Calculated properties

formula, space group, theory, result
HfZr3Si4, Pmma, MACE-MPA-0 (machine-learned potential), min. optical phonon freq. at Γ (imag. as negative) -30.63 cm⁻¹
NbSiC2, No. 186, GGA-PBE, ΔHf 0.10 eV per atom